Computed values

Within LDA on r²SCAN+rVV10 geometries, a vacuum-separated HfO2 (100) slab containing 2 cation layers and constructed from the monoclinic structure (space group P21/c) (pristine surface) (remark: not checked against measurements) is found to have a specific surface energy (mean of both faces) of 1.9 J/m^2, an excess energy over the monoclinic bulk crystal (space group P21/c) of 1609.8 meV per cation and an absolute electrostatic potential energy difference between the vacuum regions on either side of the slab of 0.00 eV. a free-standing (101) slab of tetragonal (P42/nmc) Hf0.5Zr0.5O2 with 5 cation layers (indexing cell 3.6 × 3.6 × 5.2 Å, alternate-plane Hf/Zr order, substitution per face: 1 × (2 Cl for one O) per 45 Å²) was studied in r²SCAN on r²SCAN+rVV10 geometries (remark: not checked against measurements), where its specific surface energy (mean of both faces, relative to the crystal and free HCl and H2O at 0 K) equals 0.5 J/m^2, its excess energy over the bulk monoclinic (P21/c) polymorph and free HCl and H2O molecules at 0 K equals 265.9 meV per cation, its parent-crystal ΔE vs. bulk monoclinic (P21/c) equals 114.1 meV per cation, its energy of the exchange reaction between the bare film and HCl, evolving H2O, per O replaced by 2 Cl (negative if exothermic) equals -2.072 eV and its absolute electrostatic potential energy difference between the vacuum regions on either side of the slab equals 0.01 eV. Within PBEsol on r²SCAN+rVV10 geometries, a free-standing (101) slab of tetragonal (P42/nmc) ZrO2 with 6 cation layers (uncapped and unpassivated, modeled in a 1×2 cell, hkl referred to a 3.6 × 3.6 × 5.2 Å unit cell) (remark: not checked against measurements) is found to have a specific surface energy (mean of both faces) of 1.2 J/m^2, an excess energy over the monoclinic bulk crystal (space group P21/c) of 354.3 meV per cation, a parent-crystal ΔE vs. bulk monoclinic (P21/c) of 78.7 meV per cation and an absolute electrostatic potential energy difference between the vacuum regions on either side of the slab of 0.00 eV.